monoclinic BiSb<sub>3</sub>S<sub>4</sub>Te<sub>2</sub> (space group Cm, no. 8), -1% axial strain in the [010] direction by rVV10 -> lowest zone-center optical phonon frequency (negative if imaginary) 34.14 cm^-1
rhombohedral K<sub>2</sub>AuF (space group R-3m, no. 166) by SevenNet-l3i5 (machine-learned potential) -> E<sub>f</sub> -1.45 eV/atom
tetragonal In<sub>2</sub>PbF<sub>4</sub> (space group I4/mmm, no. 139) by HSE06 -> calculated band gap E<sub>g</sub> 1.88 eV
orthorhombic Ag<sub>4</sub>ZnCuAl<sub>2</sub> (space group Cmmm, no. 65) by HSE06 -> calculated band gap E<sub>g</sub> 0.00 eV